DFT (LDA) run on orthorhombic Ga8PtAg (C222) (remark: doubtful: it includes the strain energy of another functional's geometry) finished: formation energy = -0.12 eV/atom
DFT (PBEsol) run on tetragonal NiPdGe (P4/nmm) finished: formation energy = -0.51 eV/atom
MACE-MPA-0 (machine-learned potential) run on IrNiSi2 (Pmn21) finished: formation energy = -0.62 eV/atom
PET-MAD-S 1.6+D3(BJ) (machine-learned potential) run on InSbSe3 (R3m), sheet, 1 layer finished: formation energy = -0.42 eV/atom
WC run on GaAl3Sb2As2 (Pm) (remark: doubtful: it includes the strain energy of another functional's geometry) finished: formation energy = -0.25 eV/atom
SevenNet-0+D3(BJ) (machine-learned potential) run on tetragonal AlInCs2BrCl5 (I4mm) finished: formation energy = -1.76 eV/atom
SevenNet-0 (machine-learned potential) run on Sc7InN8 (C2/m) finished: formation energy = -1.70 eV/atom
DFT (r2SCAN) run on tetragonal SiO2 (silicon(IV) oxide) (I-4) (remark: doubtful: it includes the strain energy of another functional's geometry) finished: formation energy = -3.04 eV/atom [observed: SiO2 (alpha quartz, P3121): formation enthalpy -910.7 kJ/mol (single crystal, 298.15 K)]
r2SCAN+D3(BJ) run on monoclinic Ga2In2Te2SeS (Cm) finished: formation energy = -0.53 eV/atom
LAK run on cubic Ge7C (P-43m) (remark: doubtful: it includes the strain energy of another functional's geometry) finished: formation energy = 0.33 eV/atom
DFT (PBE) run on GeBiSbTe4 (R3m) (remark: doubtful: it includes the strain energy of another functional's geometry) finished: formation energy = -0.15 eV/atom
DFT (PBE) run on hexagonal AgNaCO3 (P6_3/mmc) finished: formation energy = -1.22 eV/atom